Calculations on GeMg<sub>2</sub>O<sub>6</sub>Si in Cm (strained +3.38% in shear between [010] and [100]) with PBEsol yield an electron effective mass m* of 0.37 mₑ. With GFN1-xTB (tight binding), we obtain for C<sub>4</sub>Si<sub>3</sub>Sn in P-43m (under biaxial strain of -1% in the (111) plane) an electron effective mass m* of 0.51 mₑ. Calculations on kyanite (Al<sub>2</sub>O<sub>5</sub>Si) in P-1 ([001] axis strained uniaxially by +1%) with PBE yield an electron effective mass m* of 0.40 mₑ. Calculations on Al<sub>3</sub>GaN<sub>6</sub>Sc<sub>2</sub> in P4mm with PBE yield an electron effective mass m* of 0.24 mₑ. With optB88-vdW, we obtain for CsF<sub>6</sub>RbZr in P3m1 an electron effective mass m* of 3.57 mₑ. Calculations on marcasite-type ruthenium diarsenide in Pnnm ([010] axis strained uniaxially by -1.5%) with PBE+SOC yield an electron effective mass m* of 0.77 mₑ. Calculations on Hf<sub>3</sub>O<sub>8</sub>Zr in Cm with PBE yield an electron effective mass m* of 3.32 mₑ. With optB88-vdW, we obtain for rock salt potassium fluoride (under 8 GPa pressure) an electron effective mass m* of 0.50 mₑ.